DFT-r2SCAN run on Zn-Ga-Al compound ZnGa3Al3 [P63/m] finished: interband imaginary permittivity ε″ at 3 eV = 2.2, interband imaginary permittivity ε″ at 5 eV = 0.72
r²SCAN+rVV10 run on potassium tin selenide K4SnSe4 [Pnma] finished: energy above the convex hull = 0.0 meV atom⁻¹, atomization energy per atom = 3.20 eV/atom, mass per unit volume = 3.21 g/cm^3, ΔE_f with SOC = -1.204 eV/atom; vs observed: K4SnSe4 (orthorhombic): density 3.13 g/cm³ (single crystal, calculated from X-ray cell)
DFT-r2SCAN run on francium sodium cadmium fluoride Fr2NaCdF6 [Fm-3m] finished: calculated band gap = 0.00 eV
r²SCAN+rVV10 run on HgNpSnBr6 [P312] finished: Np spin moment magnitude (with SOC) = 2.88 μ_B, net spin moment μ_S from a spin-orbit calculation = 2.88 μB per formula unit
DFT-r2SCAN run on Sr-Mg-Au-Al compound SrMgAu2Al [I-4m2] finished: electronic density of states N(E_F) with SO coupling = 0.50 per eV per atom
DFT-r2SCAN run on pseudocubic Si3P4 [P-43m] finished: electron DOS mass m_de = 0.96 m_0, electron effective density of states (Nc) at 300 K = 2.3e+19 cm^-3, CB1–CB2 separation = 0.00 eV, hole effective mass m_p* = 0.48 m_0, valence band DOS mass = 1.3 m_0, N_v at 300 K = 3.8e+19 cm^-3
DFT-r2SCAN run on Y-Mg-Pd-Al compound YMgPd4Al2 [R-3m] finished: minimum Mg–Pd interatomic distance = 2.53 Å, minimum Pd–Al interatomic distance = 2.61 Å, minimum Y–Pd interatomic distance = 2.96 Å
DFT-r2SCAN run on BiHgOS [C2] finished: electron m* at 9° relative to [10−1] = 0.17 m_0, effective electron mass in the b direction = 0.68 m_0, electron m* at 31° relative to [101] = 2.3 m_0
r²SCAN + spin-orbit coupling run on Sr2CaTeO6 [Fm-3m] finished: spin-orbit split-off energy = 0.018 eV, SOC-induced valence-band spin splitting = 0.00 meV, valence-band spin-splitting strength α_v = 0.00 eV Å, energy separation of the spin-split conduction bands = 0.00 meV, conduction-band spin-splitting coefficient α = 0.00 eV Å
DFT-r2SCAN run on La-Ag-Zn compound LaAg3Zn2 [Cmcm] finished: intensity reflection coefficient at 450 nm = 56 %, intensity reflection coefficient at 550 nm = 64 %, intensity reflection coefficient at 633 nm = 63 %, intensity reflection coefficient at 650 nm = 63 %
DFT-r2SCAN run on MnP-type NiGe finished: N(E_F) = 0.28 per eV per atom
r²SCAN+rVV10 run on C17H11NdO11 [P-1] finished: minimum H–O interatomic distance = 0.98 Å, minimum H–C interatomic distance = 1.08 Å, minimum C–O interatomic distance = 1.23 Å, nearest-neighbour C–C distance = 1.39 Å, minimum Nd–O interatomic distance = 2.36 Å
r²SCAN+rVV10 shifted to the HSE06 gap run on Sr(SH)I [P63mc] finished: photon energy at which the direct absorption coefficient reaches 1 μm⁻¹ = 5.13 eV, calculated offset of the absorption onset above the band gap = 0.23 eV, photon energy at which the direct absorption coefficient reaches 10 μm⁻¹ = 5.60 eV, α at 589 nm (direct transitions only) = 0.00 per μm, ideal solar cell efficiency for a 0.5 μm thick absorber with direct absorption only = 0.0 %
DFT-r2SCAN run on strontium iridium fluoride SrIrF6 [Fm-3m] finished: μ_0M = 0.071 T
DFT-r2SCAN run on Ta-Pt compound Ta2Pt [Fmmm] finished: avg. Bader charge (Ta) = 0.59 e, avg. Bader charge (Pt) = -1.17 e
DFT-r2SCAN run on ErWO4Cl [C2/m] finished: ΔE(VB1–VB2) = 0.25 eV